First-principles data

| Crystal | Symmetry | Functional | Remark | Formation enthalpy [eV atom⁻¹] |
|---|---|---|---|---|
| GaOSc$_{3}$ | P6$_{3}$/mmc, No. 194 | HSE06 | doubtful: it includes the strain energy of another functional's geometry | -1.53 |